DFT results

r2SCAN-D4//ωB97X-D3(BJ) run on dissociative ionization of gas-phase CH2CHO by electron impact to give C2H3⁺ + O + 2e⁻, parent molecule: vinoxy radical (remark: not checked against measurements) finished: thermochemical threshold energy at 0 K = 14.30 eV
TASK run on interstitial H near the interface of amorphous SiO2 on amorphous InGaZnO4, 4.1 Å into the amorphous SiO2 from interface 2, bonded to 1 O at charge +1, bonded to 1 Si at charge -1 (remark: one site in one model; shallow levels aren't counted) finished: stable charge across the gap of amorphous InGaZnO4 = 1 e
r2SCAN with spin–orbit coupling run on alpha-ThSi2-type LaGe2, structure optimized with r2SCAN finished: product ρλ of resistivity and mean free path (constant mean free path, along a) = 21.2 ×10⁻¹⁶ Ω m², product ρλ of resistivity and mean free path (constant mean free path, along c) = 16.5 ×10⁻¹⁶ Ω m², product ρλ of resistivity and mean free path (constant mean free path, from the conductivity's mean over directions) = 19.4 ×10⁻¹⁶ Ω m²
ωB97X-D3(BJ) run on gaseous HNEtMe⁺, doublet, cation of: ethylmethylamine finished: Hirshfeld spin population on the CH2 group = 0.16, Hirshfeld spin population on the NH group = 0.70
transition-state theory on r2SCAN+rVV10 (no better than guessing on published processes) run on pair of bare Cu(111) and, as its reference, amorphous SiO2 with 4.1 OH/nm², initial uptake of Hf(NO3)4 after the inhibitor acetic acid (100 Pa; a layer with a one-molecule gap in each cell wherever it stays), P_prec = 10 Pa (remark: this method missed its lab check on sticking probabilities; first steps on ideal surfaces, not a film's selectivity; one patch of a glass that a learned potential made; the slab has a lower form; this approach missed its lab check on selectivity; uptake on Cu(111) is rough) finished: log10 of the uptake rate on Cu(111) over that on SiO2 (250 °C) = 1.4
HSE06 (relaxed in HSE06) run on a-In-Ga-O (In:Ga = 1:5) containing an H_i defect, simulation cell of 180 atoms, sample ID 2 (remark: a learned potential made the glass; the activation energy is too high, to judge by measurements) finished: long-range migration barrier from the deepest site (charge +1) = 1.36 eV
r2SCAN-D4//ωB97X-D3(BJ) run on the gas-phase dissociative electron attachment e⁻ + Ta(NEt2)2 → Ta(NEt2)⁻ + NEt2 (remark: not checked against measurements) finished: thermochemical threshold energy at 0 K = 3.63 eV
PW6B95-D3(BJ)//ωB97X-D3(BJ) run on pre-reaction complex of the gas-phase ligand exchange SiHCl3 + AlI3 → SiCl3I + AlHI2, in the singlet electronic state (remark: not checked against measurements) finished: enthalpy at 298 K relative to the separated reactants = -32.6 kJ/mol
rev-vdW-DF2 run on the reaction CCHCHCC* → CHCHCC* + C* on Mo(111) (remark: not checked against measurements) finished: reaction energy (each species adsorbed separately) = 0.14 eV
LAK on r2SCAN geometries run on amorphous In-Ga-Zn-O (In:Ga:Zn = 1:2:1), O atom (bonded to 2 In and 1 Ga; 3.80 Å from the defect) at an O vacancy holding one H (charge -1; as H on metal; the missing O was bonded to 1 In, 2 Ga and 1 Zn; nearest metals Ga at 1.8 Å, In at 2.0 Å, In at 2.2 Å, Zn at 2.5 Å and In at 3.2 Å) (remark: such values missed their lab check; a learned potential made the glass; the structure isn't a minimum in HSE06; metals trap two of the electrons, and in HSE06 such forms are almost never as stable as charge +1) finished: quadrupole coupling C_Q of ¹⁷O = 3.92 MHz
LC-ωPBE-D3(BJ)/SMD//B3LYP-D4 run on aqueous cleavage of the Si-O bond of Si-OH at a corner of the cube Si8O12, whose other corners bear H (a cluster model of SiO2) by HF with H3O⁺, associative alternative to the most favorable pathway found, 1 M etchant as a preformed complex, 3 added explicit waters (remark: this method missed its lab check) finished: Gibbs energy barrier at 25 °C (largest rise from the reactants or any minimum reached first) = 84.1 kJ/mol
r2SCAN with HSE06 band edges + a polaron self-interaction correction run on ordered Hf0.5Zr0.5O2 [Cmmm], F_{O}, Wyckoff site 4g with 1 Hf and 2 Zr neighbors at an average distance of 2.10 Å (remark: this method missed its lab check on levels) finished: zero phonon line (hole capture at charge 0) = 4.67 eV, relaxation energy (hole capture at charge 0) = 0.91 eV, mean phonon energy (hole capture at charge 0) = 78 meV, lower bound on the Huang Rhys factor (hole capture at charge 0) = 11.6, classical barrier to nonradiative capture (hole capture at charge 0) = 3.90 eV, emission width at 300 K (hole capture at charge 0) = 0.66 eV
one-shot HSE06 on r2SCAN+rVV10 orbitals and geometries run on a free-standing (010) film of 6 cation layers cut from monoclinic (P21/c) HfO2, with 1 HCl taken up on each face per 26 Å² cell (remark: not checked against measurements; sensitive to the arrangement of H; the k-mesh can miss a band edge) finished: ionisation energy (mean of both faces) = 8.67 eV, electron affinity (mean of both faces) = 3.19 eV, theoretical band gap (counting any surface states) = 5.5 eV
r2SCAN+rVV10 on rescaled rev-vdW-DF2 geometries run on Cu substituted for one Ta atom 0.9 Å beneath the N-terminated (10-11) surface of ε-TaN (remark: the same calculation in rev-vdW-DF2 missed its lab check on pure metals) finished: substitution energy (Cu taken from solid Cu, Ta returned to solid Ta) = 2.53 eV, segregation energy (from the like site 3.3 Å deep, negative if this site is favored) = -1.39 eV
r2SCAN+rVV10 run on single Co adatom on monolayer h-BN finished: distance to the nearest B atom (at its lowest site) = 2.34 Å, height above the clean surface's outermost atom (at its lowest site) = 1.80 Å, Bader charge (at its lowest site) = 0.12 e, magnitude of its Hirshfeld spin moment (at its lowest site) = 2.78 μB
ωB97M-V/SMD//B3LYP-D4 run on Ge–Ge bond oxidation in Ge(GeH3)2(OH)-GeH3 (a germanium cluster model) by H2O2 in aqueous solution, one-step oxidation, [etchant] = 1 M, 3 extra explicit H2O (remark: this method missed its lab check; probably too high, as this functional overestimates saddles with a long O-O bond) finished: Gibbs energy of the transition state relative to the separated reactants (2 Ge-O bonds form, Ge-Ge breaks, O-O breaks and 2 H transfers, 25 °C) = 160.2 kJ/mol